Computed values

r2SCAN on HSE06 geometries run on cubic gallium monophosphide, Cd–Cd complex (CdGa–CdGa), charge -1, spin 1/2, about C2v symmetry, nucleus: P with 4 Ga at 2.35 to 2.36 Å, 6.61 Å from the atom with the most spin, mean of 4 alike (remark: the isotropic part lacks core polarization) finished: isotropic ³¹P hyperfine coupling a = 10.4 MHz, axial ³¹P hyperfine coupling b (A∥ = a + 2b) = 5.90 MHz